compound & space group & system & method & remark & result \\
\hline
ordered In0.875Al0.125Sb(110) surface & F-43m & - & r2SCAN & on the In3AlSb4 side of (110), C next to Al, H to Al and Sb & r2SCAN E_act for CH4_ads dissociation 1.55 eV; energy barrier for dissociating gaseous CH4 on the surface (r²SCAN) 1.461 eV; final-state energy for CH4 dissociation onto adjacent sites (r2SCAN) 0.46 eV; r²SCAN transition state energy for dissociative chemisorption of CH4 1.46 eV \\
NaTiSi2O6 pyroxene(110) surface & C2/c & - & r2SCAN & on (110), C next to Ti, H to O & r2SCAN E_act for CH4_ads dissociation 1.52 eV; energy barrier for dissociating gaseous CH4 on the surface (r²SCAN) 1.368 eV; final-state energy for CH4 dissociation onto adjacent sites (r2SCAN) 1.24 eV; r²SCAN transition state energy for dissociative chemisorption of CH4 1.37 eV \\
Sc2NiSi3(111) surface & Fmmm & - & r2SCAN & on (111), C next to Sc, H to Ni and Sc & r2SCAN E_act for CH4_ads dissociation 1.22 eV; energy barrier for dissociating gaseous CH4 on the surface (r²SCAN) 1.058 eV; final-state energy for CH4 dissociation onto adjacent sites (r2SCAN) 0.62 eV; r²SCAN transition state energy for dissociative chemisorption of CH4 1.06 eV \\
LaMgRh(101) surface & Pnma & - & r2SCAN & on (101), C next to La, H to La and Rh & r2SCAN E_act for CH4_ads dissociation 0.88 eV; energy barrier for dissociating gaseous CH4 on the surface (r²SCAN) 0.664 eV; final-state energy for CH4 dissociation onto adjacent sites (r2SCAN) -0.34 eV; r²SCAN transition state energy for dissociative chemisorption of CH4 0.66 eV \\
HfGaGe & Cmcm & (010) surface & r2SCAN & on (010), C next to Hf, H to Ge and Hf & r2SCAN E_act for CH4_ads dissociation 1.57 eV; energy barrier for dissociating gaseous CH4 on the surface (r²SCAN) 1.506 eV; final-state energy for CH4 dissociation onto adjacent sites (r2SCAN) 1.46 eV; r²SCAN transition state energy for dissociative chemisorption of CH4 1.51 eV \\
chalcopyrite CdGeP2 & I-42d & (110) surface & r2SCAN & on (110), C next to Ge, H to P & r2SCAN E_act for CH4_ads dissociation 1.61 eV; energy barrier for dissociating gaseous CH4 on the surface (r²SCAN) 1.518 eV; final-state energy for CH4 dissociation onto adjacent sites (r2SCAN) -0.62 eV; r²SCAN transition state energy for dissociative chemisorption of CH4 1.52 eV \\
Ag2CdSnTe3S(010) surface & Cm & - & r2SCAN & on (010), C next to Cd, H to Cd and S & r2SCAN E_act for CH4_ads dissociation 2.17 eV; energy barrier for dissociating gaseous CH4 on the surface (r²SCAN) 2.028 eV; r²SCAN transition state energy for dissociative chemisorption of CH4 2.03 eV \\
ordered CdGeAs0.5P1.5(201) surface & C2 & - & r2SCAN & on (201), C next to Ge, H to Ge and P & r2SCAN E_act for CH4_ads dissociation 1.66 eV; energy barrier for dissociating gaseous CH4 on the surface (r²SCAN) 1.526 eV; r²SCAN transition state energy for dissociative chemisorption of CH4 1.53 eV \\
LiLaAs(10-10) surface & P-6m2 & - & r2SCAN & on the La side of (10−10), next to La & r2SCAN E_act for CH4_ads dissociation 1.08 eV; energy barrier for dissociating gaseous CH4 on the surface (r²SCAN) 0.959 eV; final-state energy for CH4 dissociation onto adjacent sites (r2SCAN) -0.85 eV; r²SCAN transition state energy for dissociative chemisorption of CH4 0.96 eV \\
TaNi2 & I4/mmm & (110) surface & r2SCAN & on (110), next to Ta & r2SCAN E_act for CH4_ads dissociation 0.70 eV; energy barrier for dissociating gaseous CH4 on the surface (r²SCAN) 0.501 eV; r²SCAN transition state energy for dissociative chemisorption of CH4 0.50 eV \\
Ag3InGa2Se6 & I-4 & (110) surface & r2SCAN & on the Ag3In2GaSe6 side of (110), C next to Ga, H to Ga and Se & r2SCAN E_act for CH4_ads dissociation 1.86 eV; energy barrier for dissociating gaseous CH4 on the surface (r²SCAN) 1.736 eV; r²SCAN transition state energy for dissociative chemisorption of CH4 1.74 eV \\
NiFeS4(010) surface & P21/c & - & r2SCAN & on (010), C next to Fe, H to S & r2SCAN E_act for CH4_ads dissociation 2.15 eV; energy barrier for dissociating gaseous CH4 on the surface (r²SCAN) 2.062 eV; final-state energy for CH4 dissociation onto adjacent sites (r2SCAN) 1.34 eV; r²SCAN transition state energy for dissociative chemisorption of CH4 2.06 eV \\
ScRhGe(101) surface & Pnma & - & r2SCAN & on (101), C next to Rh and Sc, H to Rh & r2SCAN E_act for CH4_ads dissociation 0.74 eV; energy barrier for dissociating gaseous CH4 on the surface (r²SCAN) 0.501 eV; r²SCAN transition state energy for dissociative chemisorption of CH4 0.50 eV \\
Heusler Cu2HfAl(110) surface & - & - & r2SCAN & on (110), C next to Hf, H to Cu and Hf & r2SCAN E_act for CH4_ads dissociation 0.82 eV; energy barrier for dissociating gaseous CH4 on the surface (r²SCAN) 0.541 eV; final-state energy for CH4 dissociation onto adjacent sites (r2SCAN) -0.53 eV; r²SCAN transition state energy for dissociative chemisorption of CH4 0.54 eV \\
YZnSn(10-14) surface & P63/mmc & - & r2SCAN & on (10−14), C next to Y, H to Y and Zn & r2SCAN E_act for CH4_ads dissociation 1.10 eV; energy barrier for dissociating gaseous CH4 on the surface (r²SCAN) 0.83 eV; r²SCAN transition state energy for dissociative chemisorption of CH4 0.83 eV \\
Y12Co6Te(110) surface & Im-3 & - & r2SCAN & on (110), next to Co and Y & r2SCAN E_act for CH4_ads dissociation 0.70 eV; energy barrier for dissociating gaseous CH4 on the surface (r²SCAN) 0.516 eV; final-state energy for CH4 dissociation onto adjacent sites (r2SCAN) -1.15 eV; r²SCAN transition state energy for dissociative chemisorption of CH4 0.52 eV \\